BIn2N2P in Imm2, No. 44 by DFT (PBEsol) => lowest optical phonon at the zone centre (negative if imaginary) 106.6 cm⁻¹